Computed values

Within TASK, trigonal Al3P2As (space group P3m1) is found to have a hole effective mass (harmonic mean over directions) of 0.359 m0.